First-principles data

When Hg on the Zr site in m-zirconia (N↑ − N↓ equivalent to 1 μB at q = -1 and 0 μB at q = -2) is calculated with DFT-HSE06 (remark: one charge is never the lowest (negative U); the host also self-traps holes; from an extrapolated curve; such barriers missed their lab check, and real ones can be far lower), the classical barrier to hole trapping by the defect in charge state -2, from configuration-coordinate curves is 0.13 eV.

We ran DD-r2SCAN on W on the Hf site in monoclinic hafnium oxide (space group P2₁/c) (N↑ − N↓ equivalent to 2 μB at q = 0 and 3 μB at q = -1) (remark: such barriers missed their lab check, and real ones can be far lower) and found that its classical electron capture barrier at charge 0 from the configuration coordinate diagram is 0.01 eV and its Marcus barrier height for electron trapping at the defect with charge 0 is 0.00 eV.

When Ca on the Al site in α-alumina (space group R-3c) (N↑ − N↓ equivalent to 3 μB at q = +2 and 2 μB at q = +1) is calculated with DD-r2SCAN (remark: the spin is unsure; the carrier changes its orbital on the way; from an extrapolated curve; such barriers missed their lab check, and real ones can be far lower), the classical barrier to hole trapping by the defect in charge state +1, from configuration-coordinate curves is 0.02 eV.

We ran DFT-HSE06 on Os on Si's site in β-Si3N4 (space group P63/m) (net spin 0 μB at charge -2 and 1 μB at charge -3) (remark: one charge is never the lowest (negative U); the spin is unsure; such barriers missed their lab check, and real ones can be far lower) and found that its classical electron capture barrier at charge -2 from the configuration coordinate diagram is 0.27 eV, its Marcus barrier height for electron trapping at the defect with charge -2 is 0.08 eV and its Marcus-theory energy barrier to hole capture, initial charge -3 is 2.14 eV.

When Co on Hf's site in HfZrO4 (space group Pc) (net spin 4 μB at charge -1 and 3 μB at charge -2) is calculated with DFT-r2SCAN (remark: a real capture probably passes through an excited state; from an extrapolated curve; such barriers missed their lab check, and real ones can be far lower), the classical electron capture barrier at charge -1 from the configuration coordinate diagram is 0.88 eV.

We ran DFT-HSE06 on a Si-site vacancy next to P on the C site in 4H-silicon carbide (space group P6₃mc) (Si at the h site, C at the k site, total moment 0 μB for q = -1 and 1 μB for q = -2, metastable geometry for q = -2) (remark: the same atoms are lower as another defect; such barriers missed their lab check, and real ones can be far lower) and found that its classical electron capture barrier at charge -1 from the configuration coordinate diagram is 0.00 eV, its Marcus barrier height for electron trapping at the defect with charge -1 is 0.00 eV and its Marcus-theory energy barrier to hole capture, initial charge -2 is 2.03 eV.

When a H interstitial next to a Ga-site vacancy in InGaZnO₄ (IGZO) (space group P2/m) (cation-ordered structure, total magnetic moment 1 μB for q = +1 and 0 μB for q = 0) is calculated with DFT-HSE06 (remark: one charge is never the lowest (negative U); the carrier changes its orbital on the way; such barriers missed their lab check, and real ones can be far lower), the classical electron capture barrier at charge +1 from the configuration coordinate diagram is 0.00 eV, the Marcus barrier height for electron trapping at the defect with charge +1 is 0.01 eV and the Marcus-theory energy barrier to hole capture, initial charge 0 is 0.00 eV.

We ran HISS on a C-vacancy complex in c-silicon (N↑ − N↓ equivalent to 0 μB at q = 0 and 1 μB at q = -1) (remark: the spin is unsure; may be a broken-symmetry spin state; from an extrapolated curve; such barriers missed their lab check, and real ones can be far lower) and found that its classical electron capture barrier at charge 0 from the configuration coordinate diagram is 0.28 eV and its classical barrier to hole trapping by the defect in charge state -1, from configuration-coordinate curves is 1.15 eV.

We ran DFT-HSE06 on a H interstitial next to C on the O site in low quartz (silica) (N↑ − N↓ equivalent to 0 μB at q = +1 and 1 μB at q = 0) (remark: such barriers missed their lab check, and real ones can be far lower) and found that its classical barrier to hole trapping by the defect in charge state 0, from configuration-coordinate curves is 0.09 eV and its Marcus-theory energy barrier to hole capture, initial charge 0 is 0.06 eV.

We ran DFT-HSE06 on a C interstitial in beta-gallium oxide (space group C2/m) (net spin moment: 1 μB for charge +1, 0 μB for charge 0, metastable defect configuration for charge +1) (remark: one charge is never the lowest (negative U); such barriers missed their lab check, and real ones can be far lower) and found that its classical electron capture barrier at charge +1 from the configuration coordinate diagram is 0.00 eV and its Marcus barrier height for electron trapping at the defect with charge +1 is 0.00 eV.

When Si on the N site in wurtzite aluminum nitride (N↑ − N↓ equivalent to 2 μB at q = +1 and 1 μB at q = 0) is calculated with DD-r2SCAN (remark: the carrier changes its orbital on the way; from an extrapolated curve; such barriers missed their lab check, and real ones can be far lower), the classical barrier to hole trapping by the defect in charge state 0, from configuration-coordinate curves is 1.79 eV.

When Mn on the Ga site in α-gallium nitride (N↑ − N↓ equivalent to 3 μB at q = +1 and 4 μB at q = 0) is calculated with DD-r2SCAN (remark: from an extrapolated curve; such barriers missed their lab check, and real ones can be far lower), the classical electron capture barrier at charge +1 from the configuration coordinate diagram is 1.32 eV and the classical barrier to hole trapping by the defect in charge state 0, from configuration-coordinate curves is 0.12 eV.

When an O interstitial in bixbyite indium oxide (N↑ − N↓ equivalent to 1 μB at q = -1 and 0 μB at q = -2) is calculated with HISS (remark: one charge is never the lowest (negative U); such barriers missed their lab check, and real ones can be far lower), the classical electron capture barrier at charge -1 from the configuration coordinate diagram is 0.05 eV and the Marcus barrier height for electron trapping at the defect with charge -1 is 0.03 eV.

We ran HISS on S on the O site in rock-salt magnesium oxide (N↑ − N↓ equivalent to 0 μB at q = +4 and 1 μB at q = +3) (remark: a lower electronic state was found; one charge is never the lowest (negative U); an unsure charge correction; one vibration describes it poorly; from an extrapolated curve; such barriers missed their lab check, and real ones can be far lower) and found that its classical electron capture barrier at charge +4 from the configuration coordinate diagram is 1.44 eV.